First-principles data

An O atom (neighbours Ga at 1.86 Å (which has 5 O), Ga at 1.89 Å (6 O), In at 2.12 Å (5 O); 3.18 Å from the defect) at an O vacancy (charge +1; the missing O was bonded to 1 In and 2 Ga; nearest metals Ga at 2.0 Å, In at 2.1 Å, Ga at 2.6 Å, Ga at 2.9 Å and In at 3.6 Å) in amorphous oxide of In and Ga in the atomic ratio 2:1 was studied in HSE06 on r2SCAN geometries (remark: a learned potential made the glass; the structure isn't a minimum in HSE06; it may ionize in a larger cell; this form is never the stable one in HSE06), where its s contribution to the local spin moment in the PAW sphere equals 0.008 electrons and its atomic p spin population (PAW sphere) equals 0.046 electrons.

Within LAK on r2SCAN geometries, an O atom (bonded to 1 Ga and 3 Zn; 3.55 Å from the defect) at an O vacancy holding two H (charge +2; as one H on metal and a hydroxyl; the missing O was bonded to 3 In and 1 Ga; nearest metals In at 2.1 Å, In at 2.2 Å, Ga at 2.3 Å, In at 2.4 Å and Ga at 3.4 Å) in InGaZnO4 in the amorphous state (remark: such values missed their lab check; a learned potential made the glass) is found to have a C_Q (e²qQ/h) of ¹⁷O of 3.79 MHz.